Calculated properties

* PdAu [Pm-3m], 1/1 superlattice: PBEsol+DMFT largest long-lived d-shell local moment in the paramagnetic state 0.043 μ_B, largest equal-time local magnetic moment of any d shell 0.648 μ_B, ratio of the quasiparticle effective mass to the band mass 1.057
* TiS [P-6m2]: PBEsol+DMFT largest long-lived d-shell local moment in the paramagnetic state 0.057 μ_B, largest equal-time local magnetic moment of any d shell 1.580 μ_B, ratio of the quasiparticle effective mass to the band mass 1.192